DFT results

PBEsol run on Cd4SnTe5 (I4/mmm, no. 139), in the Ca4SnTe5 lattice finished: average DOS within approximately ±0.2 eV of the Fermi level = 0.367 states/eV per atom
PBEsol run on PdAg3 (P63/mmc) finished: average DOS within approximately ±0.2 eV of the Fermi level = 0.279 states/eV per atom